Simulation summary

Task: estimate the r²SCAN result for La2Si2Sb (space group R-3m).
Answer: density 5.66 g/cm³, cohesive energy 4.91 eV/atom and states at Fermi level 0.42 per eV per atom

Q: What does r²SCAN give for LiBaAlAs2 (space group I-4m2)?
A: The density is 4.63 g/cm³, the energy above competing phases is -40 meV/atom and the cohesive energy is 3.65 eV/atom.

Q: What does r2SCAN+U give for CoFeF6 (space group P-1)?
A: The density is 3.23 g/cm³ and the energy above competing phases is 19 meV/atom.

Q: What does r²SCAN give for MgTiRh6B (space group F-43m)?
A: The density is 9.58 g/cm³, the energy above competing phases is 14 meV/atom, the cohesive energy is 5.58 eV/atom and the states at Fermi level is 0.56 per eV per atom.